ZnSiN2 (space group R-3m) by DFT (LDA) → lowest optical phonon at the zone centre (negative if imaginary) 85.16 cm⁻¹
P, sheet by DFT-r2SCAN → lowest optical phonon at the zone centre (negative if imaginary) 441.7 cm⁻¹
Ga2InY3N6 (space group P3m1) by PET-OMAD-S (machine-learned potential) → lowest optical phonon at the zone centre (negative if imaginary) 46.48 cm⁻¹
GeSe, ultrathin sheet, both in-plane lattice constants changed by +3% by DFT-PBE → lowest optical phonon at the zone centre (negative if imaginary) 67.65 cm⁻¹
ZrCrAgSe4 (space group P2/m) by SevenNet-l3i5 (machine-learned potential) → lowest optical phonon at the zone centre (negative if imaginary) 19.44 cm⁻¹
SnSiO4 (space group Cmmm), -4.5% (100) biaxial strain by MACE-MPA-0 (machine-learned potential) → lowest optical phonon at the zone centre (negative if imaginary) 120.1 cm⁻¹
Zn2SeTe (space group P3m1), +1% uniaxial strain along [0001] by DFT (LDA) → lowest optical phonon at the zone centre (negative if imaginary) 44.75 cm⁻¹
cubic NbLiO3 by DFT (LDA) → lowest optical phonon at the zone centre (negative if imaginary) -234.6 cm⁻¹
SnBi2Te4, sheet by DFT-PBEsol → lowest optical phonon at the zone centre (negative if imaginary) 24.82 cm⁻¹
Al3ZnNi4 (space group P4/mmm) by PET-OMat-S (machine-learned potential) → lowest optical phonon at the zone centre (negative if imaginary) 107.2 cm⁻¹
PbSnSr2O6 (space group P4/mmm) by DFT-PBE → lowest optical phonon at the zone centre (negative if imaginary) -73.23 cm⁻¹
Ca2TiSnO6 (space group I4/m) by DFT-PBEsol → lowest optical phonon at the zone centre (negative if imaginary) -145.8 cm⁻¹, mean electronic relative permittivity 4.983, long-wavelength refractive index (mean over directions) 2.232, birefringence (extraordinary less ordinary index) 0.029
GeSi2 (space group P-3m1), +2% (0001) biaxial strain, out-of-plane dimension fixed by GFN1-xTB (tight binding) → lowest optical phonon at the zone centre (negative if imaginary) 63.35 cm⁻¹
TaNbO4 (space group Cmmm) by PET-OMat-S (machine-learned potential) → lowest optical phonon at the zone centre (negative if imaginary) 93.48 cm⁻¹
rhombohedral BaTiO3 (space group R3m), +1.6% biaxial strain in the (10-10) plane by rigid-ion Morse (force field) (remark: doubtful) → lowest optical phonon at the zone centre (negative if imaginary) 179.9 cm⁻¹
Sn2GeSi (space group Pmm2) by MACE-MPA-0 (machine-learned potential) → lowest optical phonon at the zone centre (negative if imaginary) 52.90 cm⁻¹
GaInP2 (space group P3m1), +1.6% (0001) biaxial strain, out-of-plane dimension fixed by DFT-PBE → lowest optical phonon at the zone centre (negative if imaginary) 62.47 cm⁻¹
half-Heusler ScNiBi (space group F-43m) by DFT (LDA) → lowest optical phonon at the zone centre (negative if imaginary) 191.2 cm⁻¹
NbTa2C3 (space group P-3m1) by PET-OMat-S (machine-learned potential) → lowest optical phonon at the zone centre (negative if imaginary) 86.09 cm⁻¹
AlTiO3 (space group R3c) by SevenNet-l3i5 (machine-learned potential) → lowest optical phonon at the zone centre (negative if imaginary) 204.3 cm⁻¹
PbSrCl4 (space group R-3m), +4.5% [11-20] uniaxial strain by DFT-PBE → lowest optical phonon at the zone centre (negative if imaginary) 22.08 cm⁻¹, mean electronic relative permittivity 3.650, long-wavelength refractive index (mean over directions) 1.910
TiSiO4 (space group Cmmm) by RPBE+U → lowest optical phonon at the zone centre (negative if imaginary) 174.1 cm⁻¹
MgSiP2 (space group P3m1) by DFT-PBE → lowest optical phonon at the zone centre (negative if imaginary) 77.12 cm⁻¹
ZrHfN2 (space group P4mm) by PET-MAD-S 1.6 (machine-learned potential) → lowest optical phonon at the zone centre (negative if imaginary) 65.11 cm⁻¹